{"compound": "Pb6SSeTe4", "space_group": "Cm", "method": "DFT-PBEsol", "mean atomic volume [Å³/atom]": 31.2}
{"compound": "LaZrAgN", "space_group": "Cmcm", "system": "ε_biax = +2% in the (100) plane, all other strains zero", "method": "r2SCAN-L", "near-Fermi-level density of states (DOS, window half-width ≈ 0.2 eV) [states/eV per atom]": 0.586}
{"compound": "SiBr4", "space_group": "C2/c", "method": "rev-vdW-DF2", "median optical excitation energy [eV]": 8.218}
{"compound": "AlPd6Te", "space_group": "P4/mmm", "method": "DFT (r2SCAN)", "E_form [eV per atom]": -0.41}
{"compound": "TiTa4Co5", "space_group": "P4/mmm", "method": "HSE12s", "calculated band gap Eg [eV]": 0.00}
{"compound": "H3Se2", "space_group": "P1", "system": "pressurized to 2 GPa", "method": "r2SCAN+D3(BJ)", "remark": "doubtful", "hole effective mass mh* harmonically averaged over directions [m_0]": 0.939}
{"compound": "FeGa3", "space_group": "P4_2/mnm", "system": "-1.5% axial strain in the [100] direction", "method": "hybrid DFT (HSE06)", "calculated lowest direct band-gap energy E_dir [eV]": 1.525, "strain energy per atom [meV atom⁻¹]": 2.127, "uniaxial stress (tension positive) [GPa]": -2.726}
{"compound": "Ta2NbIr3In3", "space_group": "Amm2", "method": "TM", "remark": "doubtful: it includes the strain energy of another functional's geometry", "E_form [eV per atom]": -0.30}
{"compound": "MoRu2Zn", "space_group": "Fm-3m", "method": "MACE-MPA-0 (machine-learned potential)", "E_form [eV per atom]": -0.01}
{"compound": "Ti4CoCu8Al3", "space_group": "P4/mmm", "system": "(001) in-plane biaxial strain of -0.8%", "method": "PET-OMat-S (machine-learned potential)", "mean atomic volume [Å³/atom]": 13.6}
{"compound": "Sr2Li2TiSe5", "space_group": "C2/m", "method": "optPBE-vdW", "remark": "doubtful: it includes the strain energy of another functional's geometry", "E_form [eV per atom]": -1.56}
{"compound": "ZrSn2S2Se4", "space_group": "Cm", "system": "pressurized to 2 GPa", "method": "HSE06+D3", "mean atomic volume [Å³/atom]": 23.8}